DFT results

HSEsol+SOC predicts that a (10$\bar{1}$0) surface slab of Ca$_3$IrAl$_3$Si$_2$ (slab thickness of about 12 Å, indexed in the ordered cell, Ca atoms nearest the surface replaced with Mg) has a DOS near E$_F$ (about ±0.2 eV) of 0.367 states/eV per atom.
PBEsol gives Ta2Re2W3 (space group Cm) a formation energy of -0.11 eV atom⁻¹.